First-principles data

When the Si vacancy in 4H-silicon carbide (polytype 4H, site Si_h, q = +2, N_def = 1E20 cm^-3, carrier scattering excluded, direction-averaged) is calculated with PBEsol (partly with r2SCAN force constants) + T-matrix and Boltzmann transport (remark: the same calculation in r2SCAN missed its lab check on dopants that give free carriers; the defect's scattering is probably a little low; the change in the bonds probably reaches beyond the atoms calculated; from a small supercell, whose images affect the defect strongly; a lower structure may have been missed; this charge state may not be the stable one; sensitive to a small gap between the defect's levels), the relative reduction in κph (300 K) is 70 % and the additional thermal resistivity at 300 K is 5.5 m K/kW.